Crystal; Case; Theory; Remark; Result
clean TiN(100) surface; one impact of a neutral 5 eV H atom, along the surface normal, targeted 0.1 Å off the highest Ti atom, path 0.10 Å from Ti (0.2 Å deep) and 0.10 Å from N (2.2 Å deep), 0 K slab, depth zero at the host's highest atom, positive downward; r2SCAN molecular dynamics; "one trajectory, not a mean; leaves out the loss to the electrons, which may be larger"; instantaneous separation r between the projectile and its nearest neighbour at 11 fs 2.45 angstrom
rearranged form of bare monoclinic HfO2(001); one impact of a neutral 25 eV Ar atom, incident along the normal, aimed at a point 0.1 Å from the highest Hf atom, on a line that passes 1.72 Å from O at the top and 0.10 Å from Hf 0.9 Å below the top, slab at 0 K, depths below the host's highest atom, negative above it; r2SCAN molecular dynamics; one trajectory, not a mean; "instantaneous separation r between the projectile and its nearest neighbour at 39.9 fs 2.25 angstrom; instantaneous separation r between the projectile and its nearest neighbour at 48.6 fs 2.85 angstrom; instantaneous separation r between the projectile and its nearest neighbour at 57.1 fs 3.35 angstrom; instantaneous separation r between the projectile and its nearest neighbour at 65.6 fs 3.83 angstrom"
amorphous SiO2 with 4.1 Si-CH3 per nm²; one impact of a neutral 25 eV H atom, incident along the normal, on a line that passes 0.98 Å from H 1.2 Å above the top and 1.54 Å from H 1.4 Å above the top, slab at 0 K, depths below the host's highest atom, negative above it; r2SCAN molecular dynamics; "one trajectory, not a mean; a learned potential made the glass"; "instantaneous separation r between the projectile and its nearest neighbour at 0.1 fs 2.85 angstrom; instantaneous separation r between the projectile and its nearest neighbour at 1 fs 2.27 angstrom; instantaneous separation r between the projectile and its nearest neighbour at 2 fs 1.72 angstrom; instantaneous separation r between the projectile and its nearest neighbour at 2.9 fs 1.26 angstrom; instantaneous separation r between the projectile and its nearest neighbour at 3.8 fs 1.00 angstrom; instantaneous separation r between the projectile and its nearest neighbour at 4.7 fs 1.10 angstrom"
clean (111)-oriented copper surface; one impact of a neutral 25 eV O atom, 0° off-normal, 0 K slab, initial line of flight 0.71 and 1.90 Å from two Cu atoms of the top layer, depth z positive into the slab from the outermost host atom; r2SCAN molecular dynamics; one trajectory, not a mean; "instantaneous separation r between the projectile and its nearest neighbour at 20.6 fs 1.36 angstrom; instantaneous separation r between the projectile and its nearest neighbour at 26 fs 1.47 angstrom; instantaneous separation r between the projectile and its nearest neighbour at 30.9 fs 1.63 angstrom; instantaneous separation r between the projectile and its nearest neighbour at 36 fs 1.52 angstrom; instantaneous separation r between the projectile and its nearest neighbour at 46.4 fs 2.21 angstrom; instantaneous separation r between the projectile and its nearest neighbour at 51.9 fs 2.67 angstrom"